Calculations on one Kr atom in TiSi2O6 (amorphous) with r²SCAN on r²SCAN+rVV10 geometries (remark: not checked against measurements; a learned potential made the glass; in some cells counted from a lower form of the glass) yield an incorporation energy at the lowest-energy site (relative to the isolated gas species, negative if bound, median of 5 supercells) of -0.02 eV.